DFT results

With r2SCAN, we obtain for ScTi2NiIr2Al3 (No. 38) a plasma energy ħω_p of 2.31 eV, a Fermi-surface rms average of vF of 2.22 ×10⁵ m/s, a resistivity–mean free path product (ρλ) of 22.0 ×10⁻¹⁶ Ω m², a smallest intraband plasma frequency of 1.70 eV, a plasma frequency along the direction where it is highest of 2.81 eV and a ρλ product along the best axis of 16.3 ×10⁻¹⁶ Ω m².
With r2SCAN, we obtain for Sc5Rh2In4 (No. 55) a plasma energy ħω_p of 3.07 eV, a Fermi-surface rms average of vF of 4.12 ×10⁵ m/s, a resistivity–mean free path product (ρλ) of 22.8 ×10⁻¹⁶ Ω m², a smallest intraband plasma frequency of 2.24 eV, a plasma frequency along the direction where it is highest of 4.16 eV and a ρλ product along the best axis of 14.2 ×10⁻¹⁶ Ω m².
With r2SCAN, we obtain for NbPdAs2 (No. 62) a plasma energy ħω_p of 2.99 eV, a Fermi-surface rms average of vF of 4.57 ×10⁵ m/s, a resistivity–mean free path product (ρλ) of 26.2 ×10⁻¹⁶ Ω m², a smallest intraband plasma frequency of 2.43 eV, a plasma frequency along the direction where it is highest of 3.35 eV and a ρλ product along the best axis of 21.9 ×10⁻¹⁶ Ω m².
With r2SCAN, we obtain for SrIn (Fdd2) a plasma energy ħω_p of 0.91 eV, a Fermi-surface rms average of vF of 2.51 ×10⁵ m/s, a resistivity–mean free path product (ρλ) of 161 ×10⁻¹⁶ Ω m², a smallest intraband plasma frequency of 0.68 eV, a plasma frequency along the direction where it is highest of 1.13 eV and a ρλ product along the best axis of 107 ×10⁻¹⁶ Ω m².
Calculations on La3PdC (C2/m) with r2SCAN yield a plasma energy ħω_p of 1.92 eV, a Fermi-surface rms average of vF of 2.15 ×10⁵ m/s, a resistivity–mean free path product (ρλ) of 31.1 ×10⁻¹⁶ Ω m², a smallest intraband plasma frequency of 1.74 eV, a plasma frequency along the direction where it is highest of 2.08 eV and a ρλ product along the best axis of 26.5 ×10⁻¹⁶ Ω m².
Calculations on Sc3Ir (Immm) with r2SCAN yield a plasma energy ħω_p of 4.17 eV, a Fermi-surface rms average of vF of 4.02 ×10⁵ m/s, a resistivity–mean free path product (ρλ) of 12.0 ×10⁻¹⁶ Ω m², a smallest intraband plasma frequency of 3.84 eV, a plasma frequency along the direction where it is highest of 4.74 eV and a ρλ product along the best axis of 10.0 ×10⁻¹⁶ Ω m².
With r2SCAN, we obtain for Au8Al2Sn (No. 12) a plasma energy ħω_p of 5.85 eV, a Fermi-surface rms average of vF of 9.74 ×10⁵ m/s, a resistivity–mean free path product (ρλ) of 14.9 ×10⁻¹⁶ Ω m², a smallest intraband plasma frequency of 5.74 eV, a plasma frequency along the direction where it is highest of 5.94 eV and a ρλ product along the best axis of 14.2 ×10⁻¹⁶ Ω m².
Calculations on BiU3N4 (No. 123) with r2SCAN yield a plasma energy ħω_p of 0.89 eV, a Fermi-surface rms average of vF of 1.37 ×10⁵ m/s, a resistivity–mean free path product (ρλ) of 95.3 ×10⁻¹⁶ Ω m², a smallest intraband plasma frequency of 0.47 eV, a plasma frequency along the direction where it is highest of 1.03 eV and a ρλ product along the best axis of 71.4 ×10⁻¹⁶ Ω m².
Calculations on ordered NbTe1.5S0.5 (No. 156) with r2SCAN+rVV10 yield a plasma energy ħω_p of 1.42 eV, a Fermi-surface rms average of vF of 2.03 ×10⁵ m/s, a resistivity–mean free path product (ρλ) of 57.7 ×10⁻¹⁶ Ω m², a smallest intraband plasma frequency of 0.40 eV, a plasma frequency along the direction where it is highest of 1.71 eV and a ρλ product along the best axis of 40.2 ×10⁻¹⁶ Ω m².
Calculations on Sr2PdPtSn4 (No. 38) with r2SCAN yield a plasma energy ħω_p of 4.27 eV, a Fermi-surface rms average of vF of 7.37 ×10⁵ m/s, a resistivity–mean free path product (ρλ) of 20.8 ×10⁻¹⁶ Ω m², a smallest intraband plasma frequency of 4.03 eV, a plasma frequency along the direction where it is highest of 4.41 eV and a ρλ product along the best axis of 18.2 ×10⁻¹⁶ Ω m².
Calculations on La2WN3 (Immm) with r2SCAN yield a plasma energy ħω_p of 3.57 eV, a Fermi-surface rms average of vF of 4.53 ×10⁵ m/s, a resistivity–mean free path product (ρλ) of 19.6 ×10⁻¹⁶ Ω m², a smallest intraband plasma frequency of 2.17 eV, a plasma frequency along the direction where it is highest of 4.41 eV and a ρλ product along the best axis of 13.3 ×10⁻¹⁶ Ω m².
Calculations on PrNi2Ge2 (I4/mmm) with r2SCAN yield a plasma energy ħω_p of 4.71 eV, a Fermi-surface rms average of vF of 4.72 ×10⁵ m/s, a resistivity–mean free path product (ρλ) of 11.6 ×10⁻¹⁶ Ω m², a smallest intraband plasma frequency of 4.31 eV, a plasma frequency along the direction where it is highest of 5.43 eV and a ρλ product along the best axis of 9.89 ×10⁻¹⁶ Ω m².